Simulation summary

tetragonal perovskite BaTiO$_3$, [110]–[001] shear strain: +1.8% by PBE0 (remark: doubtful: the cells may differ in a second way, such as a distortion that only some of them made, so their differences needn't come from the stated change) -> calculated smallest direct gap 4.757 eV [measured: unstrained BaTiO3 (tetragonal, P4mm): smallest direct gap 3.05 eV (single crystal, 298 K, from k^2 extrapolation, optical absorption edge)]
triclinic Be$_4$I$_5$Br$_3$ (P1, no. 1), P = 1.5 GPa by DFT-LDA -> calculated smallest direct gap 4.408 eV
Mn2AlB2 MAB phase (Cmmm) by GGA-PBE -> energy of formation -0.49 eV per atom
monoclinic GeSi$_3$C$_3$Sn (Pm, no. 6), -2.4% biaxial strain parallel to (010) by DFT-LDA -> density of states within about 0.2 eV of the Fermi level 0.049 states/eV per atom, energy relative to the unstrained cell 16.54 meV/atom, mean in-plane stress, positive in tension -8.428 GPa
Pb2SSe, sheet by DFT-LDA (remark: doubtful) -> ionization potential 4.68 eV
tetragonal Ba$_2$Fe$_2$OS$_2$F$_2$ (I4/mmm, no. 139) by GGA-PBEsol (remark: doubtful: the average over energy may be far from the value at the Fermi level itself, and can even change the other way) -> density of states within about 0.2 eV of the Fermi level 0.452 states/eV per atom, spin polarisation near the Fermi level -41.59 %
cubic PtNiSi (F$\bar{4}$3m, no. 216), P = 5 GPa by MACE-MPA-0 (machine-learned potential) -> volume 14.4 Å³ per atom
CdCl2-type CoCl2 (R-3m), +0.8% uniaxial strain along [11-20] by vdW-DF-C09 -> largest spin moment on one atom 2.464 μB, energy relative to the unstrained cell -0.024 meV/atom, uniaxial stress, positive in tension -0.055 GPa [measured: unstrained CoCl2 (rhombohedral, R-3m): ordered moment 3.1 μB (for Co, neutron diffraction)]
monoclinic BaNCSCl (P2$_1$/m, no. 11), under uniaxial strain of +3% in the [010] direction by GGA-PBE -> static permittivity 8.4
tetragonal CaMnSb$_2$ (I4/mmm, no. 139) by DFT-LDA (remark: not the ground state) -> calculated band gap 0.00 eV
chalcopyrite BeSiN$_2$, under uniaxial strain of -0.8% in the [001] direction by GGA-PBEsol (remark: without LO-TO splitting) -> top optical phonon 886 cm⁻¹
orthorhombic Ta$_3$Nb$_5$N$_8$ (Imm2, no. 44), under uniaxial strain of +1.2% in the [001] direction by LAK -> density of states within about 0.4 eV of the Fermi level 0.157 states/eV per atom